Simulation summary

Calculations on Mo(100) with subsurface interstitial H (8 H* per cell, areal density 10.1 nm⁻², weakest-binding one moved to its minimum-energy site 2.15–4.3 Å under the surface, other H* staying adsorbed) with RPBE on rescaled rev-vdW-DF2 geometries (remark: the same calculation in rev-vdW-DF2 missed its lab check on pure metals) yield a relative energy (on-surface hydrogen taken as zero) of 1.01 eV.

Calculations on subsurface interstitial H under the Cu(100) surface (the most weakly bound atom of an adsorbed layer of 10.2 H atoms/nm² (6 per cell), with the others left on the surface, most stable site 2.15 to 4.3 Å deep) with r2SCAN+rVV10 on rescaled rev-vdW-DF2 geometries (remark: the same calculation in rev-vdW-DF2 missed its lab check on pure metals; metastable, as a structure with another adatom moved lies lower; reference state: metastable, as a structure with another adatom moved lies lower) yield a relative energy (on-surface hydrogen taken as zero) of 0.64 eV.

Calculations on Pd(111) with subsurface interstitial H (weakest-bound H at 15.1 atoms/nm² (9/cell), most stable subsurface site at depth ≤ 2.15 Å, others still adsorbed) with r2SCAN+rVV10 on rescaled rev-vdW-DF2 geometries (remark: the same calculation in rev-vdW-DF2 missed its lab check on pure metals) yield a relative energy (on-surface hydrogen taken as zero) of 0.40 eV.

With RPBE on rescaled rev-vdW-DF2 geometries, we obtain for subsurface H interstitial at the Si-terminated ZrSi2(021) surface (axes c < a < b, the most weakly bound atom of an adsorbed layer of 9.8 H atoms/nm² (6 per cell), with the others left on the surface, most stable site up to 2.58 Å deep) (remark: the same calculation in rev-vdW-DF2 missed its lab check on pure metals) a relative energy (on-surface hydrogen taken as zero) of 0.97 eV.

Calculations on hexagonal MoSi2(10-11), Si termination, with H in a subsurface interstitial site (7 H* per cell, areal density 9.8 nm⁻², weakest-binding one moved to its minimum-energy site 2.15–4.3 Å under the surface, other H* staying adsorbed) with rev-vdW-DF2 (remark: this method missed its lab check on pure metals) yield a relative energy (on-surface hydrogen taken as zero) of 1.32 eV.